{"compound": "a shorted capacitor of wurtzite AlN (0001) between Pt(111) electrodes", "system": "8 cation planes thick, fcc Pt strained to fit the film, abrupt single-domain model, with 1/3 H added for each outermost cation at its top interface, polarized away from the top interface, at the interface that the polarization points toward", "method": "r2SCAN+rVV10", "remark": "not checked against measurements; an electrode reconstructed", "density of atomic contacts across the interface between film-side Al and electrode-side Pt [per nm²]": 28.0, "minimum distance between Al in the film and Pt in the electrode [Å]": 2.48, "mean separation of film Al and electrode Pt atoms in contact across the interface [Å]": 2.73}
{"compound": "wurtzite GaN", "space_group": "P63mc", "system": "Fe–S complex (FeGa–SN), charge 0, spin 2, about Cs symmetry, nucleus: Ga with 4 N at 1.95 to 1.96 Å, 4.76 Å from the atom with the most spin", "method": "r2SCAN on HSE06 geometries", "remark": "the isotropic part lacks core polarization; in a test radical the isotropic part was over 25% off the all-electron value", "isotropic hf interaction constant a of ⁶⁹Ga [MHz]": 12.8, "anisotropic part (A∥ − a_iso)/2 of the ⁶⁹Ga hyperfine interaction [MHz]": 0.92}